Computed values

According to a collision-limit estimate on PBE0-D3(BJ), the gas-phase reaction BiMe2(iBu) → BiMe2 + iBu (remark: not checked against measurements) has an upper-bound log10 k(p→∞) at 200 °C, with k in s⁻¹ of -2.3, an upper-bound log10 k(p→∞) at 300 °C, with k in s⁻¹ of 1.6 and an upper-bound log10 k(p→∞) at 400 °C, with k in s⁻¹ of 4.3.
According to a collision-limit estimate on CCSD(T)//PBE0-D3(BJ), the gas-phase reaction Lu(NMe2)3 → Lu(NMe2)2 + NMe2 (remark: not checked against measurements) has an upper-bound log10 k(p→∞) at 200 °C, with k in s⁻¹ of -18.0, an upper-bound log10 k(p→∞) at 300 °C, with k in s⁻¹ of -11.4 and an upper-bound log10 k(p→∞) at 400 °C, with k in s⁻¹ of -6.8.
According to a collision-limit estimate on CCSD(T)//PBE0-D3(BJ), the gas-phase reaction Ni(PF3)3 → Ni(PF3)2 + PF3 (remark: not checked against measurements) has an upper-bound log10 k(p→∞) at 200 °C, with k in s⁻¹ of 0.6, an upper-bound log10 k(p→∞) at 300 °C, with k in s⁻¹ of 3.6 and an upper-bound log10 k(p→∞) at 400 °C, with k in s⁻¹ of 5.7.
At the a collision-limit estimate on ωB97M-V//PBE0-D3(BJ) level, the gas-phase reaction YCp2(NiPr2) → YCp2 + NiPr2 (remark: not checked against measurements) shows an upper-bound log10 k(p→∞) at 200 °C, with k in s⁻¹ of -19.3, an upper-bound log10 k(p→∞) at 300 °C, with k in s⁻¹ of -12.3 and an upper-bound log10 k(p→∞) at 400 °C, with k in s⁻¹ of -7.4.